{"compound": "cleavage of the Si–O bond by the oxygen atom of NH2OH in a Si(OH)3-OSiH3 cluster representing SiO2 in water", "system": "3 additional explicit H₂O, etchant at 1 mol L⁻¹, alternative pathway (associative) rather than the lowest found", "method": "ωB97M-V/C-PCM//B3LYP-D4", "remark": "this method missed its lab check", "Gibbs energy barrier at 25 °C (largest rise from the reactants or any minimum reached first) [kJ/mol]": 91.3}
{"compound": "amorphous Si3N4 film surface with NH2 and NH site densities of 4.3 and 4.3 nm⁻², respectively", "system": "reaction N-H* + HfCp2Me2 → N-Hf(C5H5)2Me* + CH4 (HfCp2Me2 = bis(cyclopentadienyl)dimethylhafnium) at a full inhibitor layer of acetylacetone (enol) (bound by Hacac + NH2* → C5H7O2* + NH3; 3.4 per nm²), 1.16 nm² supercell, gas pressure 10 Pa", "method": "transition-state theory on HSE06-D3(BJ)//r²SCAN+rVV10", "remark": "not checked against measurements; from a constrained structure, not a true saddle; its edge-sharing tetrahedra may be unusually reactive; one patch of a glass that a learned potential made; the final products' energy is unknown; the slab has a lower form; with estimated vibrations", "log10 of the net rate per site in s⁻¹, ignoring competing reactions (150 °C)": -91.8, "log10 of the net rate per site in s⁻¹, ignoring competing reactions (250 °C)": -74.9, "log10 of the net rate per site in s⁻¹, ignoring competing reactions (350 °C)": -63.3}
{"compound": "gas-phase dissociation GaMe(OH) → GaMe + OH", "method": "CCSD(T)//ωB97X-D3(BJ)", "remark": "not checked against measurements", "bond dissociation energy at 0 K [eV]": 2.90}
{"compound": "CdTe", "space_group": "No. 216", "system": "1/6[11-2](111) slip, glide set, free-electron concentration of 2×10²⁰ cm⁻³", "method": "PBEsol on r²SCAN geometries", "remark": "not checked against measurements", "unstable stacking fault energy (relaxed only along the normal) [mJ/m²]": 541, "fault energy after the whole slip (relaxed only along the normal) [mJ/m²]": 13.6}